Q: What does HSE06@PBE give for Hf at the Zr position in t-ZrO₂ (1 in 8)?
A: The calculated largest spacing between adjacent energy levels near the Fermi level is 6.131 eV and the calculated electronic gap between occupied and empty levels is 6.131 eV.
In the lab, undoped ZrO2 (tetragonal, P42/nmc) shows a band gap of 5.8 eV.